Within r2SCAN0, OsHCl₆ in C2/m (at 2 GPa) is found to have a computed E_g of 2.7 eV.
LiH₂I in P2₁/m was studied in HSE06+D3 (remark: doubtful), where its computed E_g equals 5.7 eV.
Sr3CaAu in Pm-3m was studied in PBEsol, where its computed E_g equals 0.0 eV.
Within HSE06, AlScCu₂Se₄ in I4̄2m ((001) plane strained biaxially by +1.5%, remaining dimensions unchanged) is found to have a computed E_g of 2.3 eV.
Within HSE06, AgLuSrSe₃ in Cmcm is found to have a computed E_g of 2.2 eV.
Mg₄GeSe₅ in I4/m was studied in PBEsol, where its computed E_g equals 1.0 eV.
Within r2SCAN+SOC, CuCd₄ in I4/mmm (in the Au₄Cu lattice) is found to have a computed E_g of 0.0 eV.
ordered In₀.₅Ga₀.₂₅Al₀.₂₅Sb₀.₇₅P₀.₂₅ in Cm was studied in B3PW91, where its computed E_g equals 0.8 eV.
Au2CdGeTe4 in I-42m was studied in r²SCAN, where its computed E_g equals 0.0 eV.
InZnRhO4 in Imma was studied in evGW0@PBEsol, where its computed E_g equals 1.7 eV.
TaBiO₄ in I4₁/amd was studied in HSE06, where its computed E_g equals 4.0 eV. As measured, TaBiO4 (phase not stated) has a band gap of 2.7 eV.
Ba2SSe in P4/mmm (on the lattice of Sr2SSe) was studied in r²SCAN, where its computed E_g equals 2.1 eV.